Simulation summary

Compound; Symmetry; System; Functional; Remark; Mean density of states in a window of roughly ±0.4 eV centred on EF [states/eV per atom]
intermetallic Hf3Zr3VBi2; P31m; Ta_Zr defect, on 1 of 9 sublattice sites; LDA; doubtful: the cells may differ in a second way, such as a distortion that only some of them made, so their differences needn't come from the stated change; 0.825